Calculated properties

Th2C [Pmmn] by r²SCAN → formation energy -0.27 eV per atom